Simulation summary

1. ZrHfC (112̄0) (#156), film 8.2 angstroms in thickness: PBEsol near-Fermi-level density of states (DOS, window half-width ≈ 0.2 eV) 0.917 states/eV per atom
2. Ni₇HfAs₂ (100) (#139), film 7.4 angstroms in thickness: PBEsol near-Fermi-level density of states (DOS, window half-width ≈ 0.2 eV) 0.827 states/eV per atom
3. MgLa2Cu2 (P4/mbm), (101) surface, 7.0 Å film: vdW-DF-C09 near-Fermi-level density of states (DOS, window half-width ≈ 0.2 eV) 1.097 states/eV per atom
4. Rh₂Cr, slab cut parallel to the (010) plane, ~14 Å slab cut parallel to {10-10} of the hexagonal parent structure, with Co occupying the outermost Rh sites: PBEsol (remark: doubtful) near-Fermi-level density of states (DOS, window half-width ≈ 0.2 eV) 1.131 states/eV per atom, near-E_F spin polarization -12.64 %, maximum site-projected spin moment 1.544 μB
5. AlPt₂Y (112̄0) (#194), film 10.8 angstroms in thickness: PBEsol near-Fermi-level density of states (DOS, window half-width ≈ 0.2 eV) 0.481 states/eV per atom
6. CuNb₂CS₂ (112̄0) (#156), film 6.6 angstroms in thickness: r²SCAN near-Fermi-level density of states (DOS, window half-width ≈ 0.2 eV) 0.270 states/eV per atom
7. CuSr₂ (101) (#140), film 12.9 angstroms in thickness: mBEEF near-Fermi-level density of states (DOS, window half-width ≈ 0.2 eV) 0.750 states/eV per atom
8. Pd₃Ta (101̄0) (#194), film 14.2 angstroms in thickness: r²SCAN near-Fermi-level density of states (DOS, window half-width ≈ 0.2 eV) 0.549 states/eV per atom
9. InPtRhHf, slab cut parallel to the (100) plane, ca. 8 Å thick, outermost indium exchanged for lead: PBEsol near-Fermi-level density of states (DOS, window half-width ≈ 0.2 eV) 0.715 states/eV per atom
10. V₃N₂ (#167): r²SCAN near-Fermi-level density of states (DOS, window half-width ≈ 0.2 eV) 0.683 states/eV per atom
11. NbTi₂Ge₆ (001) (#21), film 13.5 angstroms in thickness: HSE06 near-Fermi-level density of states (DOS, window half-width ≈ 0.2 eV) 0.482 states/eV per atom
12. ScZrIn (P63/mmc), (10-10) surface, 13.0 Å film: r²SCAN+D3(BJ)-ATM (remark: doubtful: the cells may differ in a second way, such as a distortion that only some of them made, so their differences needn't come from the stated change) near-Fermi-level density of states (DOS, window half-width ≈ 0.2 eV) 1.285 states/eV per atom
13. CeCoGe3 (I4mm), (100) surface, 10.6 Å film: LDA (remark: doubtful) near-Fermi-level density of states (DOS, window half-width ≈ 0.2 eV) 1.862 states/eV per atom
14. BiPdAs (001) (#198), film 6.3 angstroms in thickness: HSE06 (remark: doubtful) near-Fermi-level density of states (DOS, window half-width ≈ 0.2 eV) 0.281 states/eV per atom
15. Zn₄Ag (#139): PBEsol near-Fermi-level density of states (DOS, window half-width ≈ 0.2 eV) 0.255 states/eV per atom
16. V₂Ti₂C₃ (010) (#12), film 4.5 angstroms in thickness: HISS near-Fermi-level density of states (DOS, window half-width ≈ 0.2 eV) 0.390 states/eV per atom
17. CrB-type YGe (110), film 15.8 angstroms in thickness: r²SCAN near-Fermi-level density of states (DOS, window half-width ≈ 0.2 eV) 0.587 states/eV per atom
18. RhLa₂ (112̄0) (#166), film 4.2 angstroms in thickness: optPBE-vdW near-Fermi-level density of states (DOS, window half-width ≈ 0.2 eV) 1.645 states/eV per atom
19. La2Rh2In (P4/mbm), (100) surface, 3.8 Å film: PBEsol near-Fermi-level density of states (DOS, window half-width ≈ 0.2 eV) 0.735 states/eV per atom
20. Pd₂Sr₃As₃ (110) (#63), film 8.1 angstroms in thickness: MS1 near-Fermi-level density of states (DOS, window half-width ≈ 0.2 eV) 0.547 states/eV per atom
21. Co₅V₂Ta (#139): HSE06 near-Fermi-level density of states (DOS, window half-width ≈ 0.2 eV) 0.533 states/eV per atom
22. PtCo₂Rh (100) (#119), film 5.5 angstroms in thickness: HSE06 near-Fermi-level density of states (DOS, window half-width ≈ 0.2 eV) 0.354 states/eV per atom, maximum site-projected spin moment 2.474 μB
23. CuNiCo₂ (112̄0) (#156), film 3.7 angstroms in thickness: PBEsol near-Fermi-level density of states (DOS, window half-width ≈ 0.2 eV) 1.213 states/eV per atom, maximum site-projected spin moment 1.954 μB
24. AgPt (010) (#59), film 11.8 angstroms in thickness: HSE06 (remark: doubtful: the cells may differ in a second way, such as a distortion that only some of them made, so their differences needn't come from the stated change) near-Fermi-level density of states (DOS, window half-width ≈ 0.2 eV) 0.368 states/eV per atom